Calculated properties

According to DFT-r2SCAN, hexagonal In₃Th₅ in P6₃/mcm has a density ρ of 10.01 g/cm3, a decomposition energy (negative if stable) of 55 meV per atom, an atomisation energy per atom of 4.88 eV atom⁻¹ and a density of states at the Fermi level of 1.09 per eV per atom.

According to r2SCAN+rVV10, tetragonal ZnNa₂GeSe₄ in I4̄ has a density ρ of 4.05 g/cm3, a decomposition energy (negative if stable) of 20 meV per atom and an atomisation energy per atom of 3.21 eV atom⁻¹.

At the DFT-r2SCAN level, RbNaTa2O6 in Amm2 (no spin) shows a density ρ of 7.39 g/cm3 and an atomisation energy per atom of 6.33 eV atom⁻¹.

According to DFT-r2SCAN, triclinic Rh₄Ru₂Zr₃B₆ in P1 has a density ρ of 8.84 g/cm3, a decomposition energy (negative if stable) of 105 meV per atom, an atomisation energy per atom of 6.60 eV atom⁻¹ and a density of states at the Fermi level of 0.55 per eV per atom.